Simulation summary

wurtzite GaN in P6_3mc, Mn_Ga–Li_i center, charge +1, spin 2, about C1 symmetry, nucleus: Ga with 4 N at 1.89 to 2.01 Å and 1 Li at 2.33 Å, 3.4 Å from the atom with the most spin; HSE06 hybrid DFT (remark: the isotropic part lacks core polarization); ⁶⁹Ga isotropic hyperfine coupling 17.4 MHz; anisotropic part (A∥ − a_iso)/2 of the ⁶⁹Ga hyperfine interaction 0.97 MHz
β-Ga2O3 in C2/m, Be on Ga's site next to Ge on Ga's site, charge +1, spin 1/2, on the Ga site with 4 O at a mean 1.84 Å and the Ga site with 4 O at a mean 1.84 Å, about C1 symmetry, nucleus: Ga with 6 O at 1.94 to 2.09 Å, 4.17 Å from the atom with the most spin; r2SCAN on HSE06 geometries (remark: the isotropic part lacks core polarization; in a test radical the isotropic part was over 25% off the all-electron value); ⁶⁹Ga isotropic hyperfine coupling -7.73 MHz; anisotropic part (A∥ − a_iso)/2 of the ⁶⁹Ga hyperfine interaction 0.19 MHz